First-principles data

At the a collision-limit estimate on CCSD(T)//PBE0-D3(BJ) level, the gas-phase reaction AlCl2(SH) → AlCl2 + SH (remark: not checked against measurements) shows an upper limit of log10 k∞ (k∞ in s⁻¹) at 200 °C of -25.3, an upper limit of log10 k∞ (k∞ in s⁻¹) at 300 °C of -17.9 and an upper limit of log10 k∞ (k∞ in s⁻¹) at 400 °C of -12.6.
At the RPBE-D3//r²SCAN+rVV10 level, Sr(C5Me5)2 adsorbed on α-cristobalite SiO2(101) with 4.9 single silanols per nm² (coverage 0.61 per nm², reacted: split into SrC10H15 (on O) and C10H16 (with H from the surface, unbound), 5 Sr-C bonds opened) (remark: the same calculation in r2SCAN+rVV10 missed its lab check; other products may be lower) shows a reaction energy for chemisorption from the gas, with reaction at the surface (negative = exothermic) of -2.26 eV.
According to HSE06 ΔSCF on r²SCAN+rVV10 geometries, an F atom (bonded to Si of the surface; one of 3 alike) of reacted ClF3 (split into Cl (on Si) and 3 × F (on Si)) on pristine p(2×2)-reconstructed Si(100) with buckled dimers (surface coverage 0.85 nm⁻²) (remark: other products may be lower) has a F 1s core ionization energy (relative to the vacuum level of the surface with no adsorbate, calibrated using one experimental peak) of 690.40 eV.
According to DFT-r2SCAN, a Zn atom (bonded to 4 O; 3.18 Å from the defect) at an O vacancy holding two H (charge 0; as two H on metals; the missing O was bonded to 3 In and 1 Ga; nearest metals Ga at 1.7 Å, In at 2.1 Å, In at 2.3 Å, In at 2.6 Å and Zn at 3.4 Å) in amorphous InGaZnO$_4$ (remark: not checked against measurements; a learned potential made the glass; with the core hole its sign may differ) has an initial-state Zn 1s core-level shift (CLS) from the mean Zn binding energy in the defect-free film of 0.01 eV and an initial-state contribution to the Zn 1s binding energy shift, referenced to the same atom with no defect present of 0.11 eV.
According to HSE06 (relaxed in HSE06) + transition-state theory with r²SCAN prefactors, interstitial H in amorphous Ga-Zn oxide (Ga:Zn = 1:5) (150-atom sample no. 7) (remark: a learned potential made the glass; the activation energy is too high, to judge by measurements) has a log10(D [cm²/s]) (q = +1, T = 100 °C) of -19.2, a log10(D [cm²/s]) (q = +1, T = 200 °C) of -15.4, a log10(D [cm²/s]) (q = +1, T = 300 °C) of -12.9 and a log10(D [cm²/s]) (q = +1, T = 400 °C) of -11.1.
According to rev-vdW-DF2, an adsorbed gold cluster of 2 atoms on clean α-Al$_2$O$_3$(0001) (unreacted adsorbed state) (remark: the same calculation in r2SCAN+rVV10 missed its lab check; the flat form isn't level) has an energy of the heaped or upright form less the flat-lying form of 0.26 eV.
At the rev-vdW-DF2 level, Ru(Me-amd)2 adsorbed on Ru/Si-terminated CsCl-type RuSi(110) (Me-amd: N,N'-dimethylacetamidinate) shows a net Bader charge of the adsorbate of -1.13 e, a ΔWF on adsorption, 1.7 nm² per adsorbate of -1.52 eV and a highest-frequency harmonic mode of the adsorbate of 3068 1/cm.
At the DFT-r2SCAN level, an As_2O≡Ga• centre near the interface of Al$_2$O$_3$ on cation-terminated In$_{0.5}$Ga$_{0.5}$As(001) (0.5 Å into the In0.5Ga0.5As from interface 2, the lower cation-terminated (001) face of In0.5Ga0.5As against Al2O3, total charge 0, reaction: Ga• + H2 → Ga-H + H) (remark: one path at one site in one model; the released atom ends up bonded, not free; the end is hardly a minimum; not checked against measurements) shows an E$_{FS}$ relative to neutral DB + H$_2$(g) of 0.96 eV.
At the DFT-r2SCAN level, B substituting for Ti in an off-center position in orthorhombic titanium disilicide (space group No. 70) (a < b < c) (remark: not checked against measurements) shows an E$_f$ − E$_f$,min for B sites, Ti-rich limit bounded by zero native defect formation energy of 4.78 eV, an E$_f$ − E$_f$,min for B sites, Si-rich limit bounded by zero native defect formation energy of 1.12 eV and an E$_f$ − E$_f$,min for B sites at mid-range chemical potentials of 2.95 eV.
According to dielectric-dependent range-separated hybrid r²SCAN, Sn_B next to an adsorbed H atom in freestanding single-layer h-BN (remark: the conduction band edge is a weakly bound state; such values missed their lab check) has a charge-state transition level (+1/0) under the CBM of 7.10 eV and a charge-state transition level (0/-1) under the CBM of 1.62 eV.
According to binary-encounter-Bethe (BEB) theory on Hartree-Fock orbitals with an ωB97M-V threshold, gaseous WF5(SH) (name: pentafluoro(sulfanyl)tungsten) (remark: not checked against measurements; Hartree-Fock's electronic state may differ from DFT's) has a maximum total electron ionization cross section σ$_{max}$ of 10.9 Å² and an electron energy at the peak of the ionisation cross section of 107 eV.
At the LAK on r²SCAN geometries level, a Zn atom (bonded to 4 O; 3.85 Å from the defect) at an O vacancy holding one H (charge -1; as H on metal; the missing O was bonded to 4 Zn; nearest metals Zn at 1.6 Å, Zn at 1.8 Å, Zn at 1.9 Å, Zn at 2.1 Å and Zn at 2.9 Å) in amorphous gallium-zinc oxide (1:2 Ga:Zn) (remark: such values missed their lab check; a learned potential made the glass; it may ionize in a larger cell; metals trap two of the electrons, and in HSE06 such forms are almost never as stable as charge +1) shows an electric quadrupole interaction constant C_Q(⁶⁷Zn) of 31.4 MHz.
According to rev-vdW-DF2, NiCp2 adsorbed on Ni/Si-terminated NiSi(111) (remark: this method missed its lab check on binding energies) has a ΔG$_{ads}$ (harmonic approximation, 200 °C, 10 Pa) of -0.43 eV, a ΔG$_{ads}$ (harmonic approximation, 300 °C, 10 Pa) of -0.13 eV and a ΔG$_{ads}$ (harmonic approximation, 400 °C, 10 Pa) of 0.17 eV.
At the r²SCAN ΔSCF level, an O atom (neighbours In at 2.07 Å (which has 6 O), In at 2.08 Å (5 O), In at 2.19 Å (3 O); 3.32 Å from the defect) at an O vacancy holding one H (charge -1; as H on metal; the missing O was bonded to 3 In; nearest metals In at 1.4 Å, In at 2.1 Å, In at 2.3 Å, Zn at 2.9 Å and Zn at 3.3 Å) in amorphous In-Ga-Zn-O (In:Ga:Zn = 4:2:3) (remark: not checked against measurements; a learned potential made the glass; it may ionize in a larger cell; metals trap two of the electrons, and in HSE06 such forms are almost never as stable as charge +1; without the cell's charged background, about 0.2 eV higher per unit of positive charge) shows an oxygen 1s core-level binding energy minus its mean value in the film without defects of -0.86 eV.
At the rev-vdW-DF2 on r²SCAN+rVV10 geometries level, single Au atom on free-standing monolayer 1H-MoTe$_2$ with a single Mo vacancy (remark: not checked against measurements; leaving the opening costs more) shows a cross-layer diffusion barrier from the global-minimum site of 2.04 eV.
According to LAK on r²SCAN geometries, an In atom (neighbours O at 2.05, 2.07, 2.23 and 2.52 Å; nearest metal Ga at 2.96 Å; 2.4 Å from the defect) with the most spin in its sphere at an O vacancy holding one H (charge 0; as H on metal; the missing O was bonded to 2 In, 1 Ga and 1 Zn; nearest metals Ga at 1.9 Å, In at 2.4 Å, Zn at 2.5 Å, In at 2.6 Å and In at 3.6 Å) in amorphous In-Ga-Zn-O (In:Ga:Zn = 3:2:1) (remark: not checked against measurements; a learned potential made the glass; it may ionize in a larger cell; the isotropic part lacks core polarization; this form is never the stable one in HSE06) has an isotropic part of the ¹¹⁵In hyperfine tensor of 5305 MHz, a smallest-magnitude eigenvalue of the In-115 hyperfine matrix of 5196 MHz, a middle eigenvalue of the In-115 hyperfine matrix (ordered by magnitude) of 5200 MHz and a largest-magnitude principal value of the ¹¹⁵In hyperfine tensor of 5519 MHz.